Simulation summary

Mg2MnSc2S6 (C2/m, monoclinic), absolute temperature 300 K; DFT (r2SCAN); frequency ω at which the normalized cumulative κ_L of 100 nm grains reaches 50%: 78 1/cm; frequency ω at which the normalized cumulative κ_L of 100 nm grains reaches 90%: 286 1/cm
Zn2SnS4 (I-42m, tetragonal); DFT (r2SCAN); rms displacement of Zn along c at 298 K: 0.112 angstrom; 298 K rms displacement ⟨u_⊥c²⟩^(1/2) of zinc atoms: 0.108 angstrom; rms displacement of Sn along c at 298 K: 0.086 angstrom; 298 K rms displacement ⟨u_⊥c²⟩^(1/2) of tin atoms: 0.102 angstrom; rms displacement of S along c at 298 K: 0.103 angstrom; 298 K rms displacement ⟨u_⊥c²⟩^(1/2) of sulfur atoms: 0.101 angstrom